| Compound | Space group | Theory | Result |
|---|---|---|---|
| defect spinel Zn2Ti3O8 | - | the study of doping limits (r2SCAN, against HSE06's band edges) | E_F − E_V at the p-type doping limit 2.32 eV; depth of the n-type pinning level below the bottom of the conduction band 0.05 eV |
| Na2CdSiO4 | Pc, #7 | the study of doping limits (r2SCAN, against HSE06's band edges) | E_F − E_V at the p-type doping limit 1.65 eV; depth of the n-type pinning level below the bottom of the conduction band 0.33 eV |
| GaSiO3 | I41/a, #88 | the study of doping limits (r2SCAN, against HSE06's band edges) | E_F − E_V at the p-type doping limit 2.59 eV; depth of the n-type pinning level below the bottom of the conduction band 1.70 eV |
| Ba3SbN | Pnma, #62 | the study of doping limits (r2SCAN, against HSE06's band edges) | E_F − E_V at the p-type doping limit 0.76 eV |
| MgAl2SiN4 | Pmn21, #31 | the study of doping limits (r2SCAN, against HSE06's band edges) | E_F − E_V at the p-type doping limit 1.77 eV; depth of the n-type pinning level below the bottom of the conduction band 1.19 eV |
| Sr3Ga2P4 | C2/c, #15 | the study of doping limits (r2SCAN+rVV10, against HSE06's band edges) | E_F − E_V at the p-type doping limit -0.28 eV; depth of the n-type pinning level below the bottom of the conduction band 0.03 eV |
| normal spinel MgAl2O4 | - | the study of doping limits (r2SCAN, against HSE06's band edges) | E_F − E_V at the p-type doping limit 2.44 eV |
| Mg5Te4Se | I-4 | the study of doping limits (r2SCAN+rVV10, against HSE06's band edges) | E_F − E_V at the p-type doping limit 0.39 eV; depth of the n-type pinning level below the bottom of the conduction band -0.18 eV; doping limit (lesser of n-type and p-type) -0.18 eV |
| AgCuCdSiTe4 | I-4, #82 | the study of doping limits (r2SCAN, against HSE06's band edges) | E_F − E_V at the p-type doping limit -0.01 eV; depth of the n-type pinning level below the bottom of the conduction band 0.981 eV |
| Ba2La2Se5 | Cmcm, #63 | the study of doping limits (r2SCAN+rVV10, against HSE06's band edges) | E_F − E_V at the p-type doping limit 1.12 eV; depth of the n-type pinning level below the bottom of the conduction band -0.649 eV |
| BiRhTe | P213, #198 | the study of doping limits (r2SCAN+rVV10, against HSE06's band edges) | E_F − E_V at the p-type doping limit -0.01 eV; depth of the n-type pinning level below the bottom of the conduction band -0.77 eV |
| ordered Mg0.2Zn0.8O | Cmc21, #36 | the study of doping limits (r2SCAN, against HSE06's band edges) | E_F − E_V at the p-type doping limit 0.14 eV; depth of the n-type pinning level below the bottom of the conduction band -1.51 eV; doping limit (lesser of n-type and p-type) -1.51 eV |
| CNS2F5 | P-1, #2 | the study of doping limits (r2SCAN+rVV10, against HSE06's band edges) | E_F − E_V at the p-type doping limit 0.87 eV |
| SrGeTeO6 | P312, #149 | the study of doping limits (r2SCAN, against HSE06's band edges) | E_F − E_V at the p-type doping limit 1.89 eV |
| Dy5Si2BO13 | P21/m | the study of doping limits (r2SCAN, against HSE06's band edges) | E_F − E_V at the p-type doping limit 1.64 eV; depth of the n-type pinning level below the bottom of the conduction band 1.90 eV |
| BiScS3 | Pnma, #62 | the study of doping limits (r2SCAN+rVV10, against HSE06's band edges) | E_F − E_V at the p-type doping limit 0.23 eV; depth of the n-type pinning level below the bottom of the conduction band 0.17 eV; larger of the doping-limit offsets E_C − E_lim(n) and E_lim(p) − E_V 0.23 eV |
| Ca3TeO6 | P21/c, #14 | the study of doping limits (r2SCAN+rVV10, against HSE06's band edges) | E_F − E_V at the p-type doping limit 0.84 eV |
| ZnBeTe2 | I-42d, #122 | the study of doping limits (r2SCAN, against HSE06's band edges) | E_F − E_V at the p-type doping limit -0.71 eV; depth of the n-type pinning level below the bottom of the conduction band 0.92 eV |
| ZnAlSbTe | Pmn21, #31 | the study of doping limits (r2SCAN+rVV10, against HSE06's band edges) | E_F − E_V at the p-type doping limit 0.06 eV; depth of the n-type pinning level below the bottom of the conduction band 0.86 eV |
| Bi2SeS2 | Pnma, #62 | the study of doping limits (r2SCAN+rVV10, against HSE06's band edges) | E_F − E_V at the p-type doping limit 0.34 eV; depth of the n-type pinning level below the bottom of the conduction band -0.05 eV |
| B3 MgTe | - | the study of doping limits (r2SCAN+rVV10, against HSE06's band edges) | E_F − E_V at the p-type doping limit 0.31 eV; depth of the n-type pinning level below the bottom of the conduction band -0.04 eV; doping limit (lesser of n-type and p-type) -0.04 eV |
| LiGe3SbTe5 | P1 | the study of doping limits (r2SCAN, against HSE06's band edges) | E_F − E_V at the p-type doping limit 0.08 eV; depth of the n-type pinning level below the bottom of the conduction band 0.47 eV |
| AgHg2InS4 | I-4, #82 | the study of doping limits (r2SCAN+rVV10, against HSE06's band edges) | E_F − E_V at the p-type doping limit 0.67 eV; depth of the n-type pinning level below the bottom of the conduction band -0.15 eV; larger of the doping-limit offsets E_C − E_lim(n) and E_lim(p) − E_V 0.67 eV |
| gamma-InSe | R3m, #160 | the study of doping limits (r2SCAN+rVV10, against HSE06's band edges) | E_F − E_V at the p-type doping limit -0.37 eV |
| RbCuSe4 | P212121, #19 | the study of doping limits (r2SCAN+rVV10, against HSE06's band edges) | E_F − E_V at the p-type doping limit -0.25 eV |
| PrTeI | Pmmn, #59 | the study of doping limits (r2SCAN+rVV10, against HSE06's band edges) | E_F − E_V at the p-type doping limit 0.80 eV |
| Ba4Zr3O10 | I4/mmm, #139 | the study of doping limits (r2SCAN, against HSE06's band edges) | E_F − E_V at the p-type doping limit 0.98 eV |
| B1 PbTe | - | the study of doping limits (r2SCAN, against HSE06's band edges) | E_F − E_V at the p-type doping limit -0.18 eV; depth of the n-type pinning level below the bottom of the conduction band 0.077 eV |
| CeHf3O8 | P-1, #2 | the study of doping limits (r2SCAN, against HSE06's band edges) | E_F − E_V at the p-type doping limit 1.32 eV |
| ordered Mg0.2Zn0.8Se | I-4, #82 | the study of doping limits (r2SCAN, against HSE06's band edges) | E_F − E_V at the p-type doping limit -0.25 eV; depth of the n-type pinning level below the bottom of the conduction band -0.09 eV |
| NaLaTiO4 | Cmc21 | the study of doping limits (r2SCAN, against HSE06's band edges) | E_F − E_V at the p-type doping limit 2.21 eV; depth of the n-type pinning level below the bottom of the conduction band -0.42 eV |
| MgIn2Te2S2 | R-3m, #166 | the study of doping limits (r2SCAN+rVV10, against HSE06's band edges) | E_F − E_V at the p-type doping limit 1.30 eV |